crystal  symmetry  case  method  result
Zr3Te  P4/mmm  (110) surface, 5.2 Å film  HISS  E_vac − EF 3.80 eV
VCu5  P2/m, monoclinic  -  vdW-DF-C09  magnetic moment per atom 0.38 μB per atom